Q: What does HISS give for an O vacancy near the o-Hf0.5Zr0.5O2(100)/a-Al2O3 interface (d_int = 0.0 Å (in a-Al2O3, from interface #1)) (remark: one site in one model; shallow levels aren't counted; a lower structure may be missing)?
A: The most stable charge state for E_F at the valence band maximum of orthorhombic Hf0.5Zr0.5O2 is 2 e and the favoured charge state with the Fermi level at the conduction band edge of orthorhombic Hf0.5Zr0.5O2 is -1 e.